DFT results

At the BEEF-vdW level, a neutral native Te interstitial in Ge₇S₂SeTe₄ in Cm (42-atom supercell, elemental reference states) (remark: doubtful: it includes the strain energy of another functional's geometry) shows an E_f of 3.46 eV.